Calculated properties

* interstitial H near the interface of amorphous HfO2 on amorphous In2O3, 0.5 Å into the amorphous HfO2 from interface 2, bonded to 1 O at charge +1, bonded to 2 In at charge -1: TASK (remark: one site in one model; one charge is only metastable; its depth differs with its charge; the same calculation in HSE06 missed its lab check) transition level above valence band of amorphous In2O3 (+1/0) 4.99 eV, transition level above valence band of amorphous In2O3 (+1/-1) 2.89 eV